First-principles data

Compound & Symmetry & Case & Method & γ$_{surf}$ [J m⁻²] \\
\hline
Cd2Zn3S3Se2 & Imm2 & (100) surface, 4.0 Å film & HSE06 hybrid DFT & 0.30 \\